crystal, space group, method, colour CIELAB (L*), colour CIELAB (a*), colour CIELAB (b*), colour CIELAB (C*)
Ti2IrPd5 intermetallic, Pbam, r²SCAN, 84, 0.00, 2, 2
Zn2Cu2LaCa2Si4, Immm, r²SCAN, 71, 2, -9, 9
Pt7InSi2, I4/mmm, r²SCAN, 81, 1, 1, 2
titanium selenide Ti3Se, I-4, r²SCAN, 79, 0.00, 4, 4